With DFT-PBEsol, we obtain for NbCoPd (space group Imm2) (remark: without LO-TO splitting) a highest optical phonon frequency at Γ of 233 cm-1.

With LDA (VWN), we obtain for SrCaPt2Ga2 (space group P-3m1) (on the lattice of SrYPt2Ga2) a DOS within ~0.2 eV of EF of 0.587 states/eV per atom.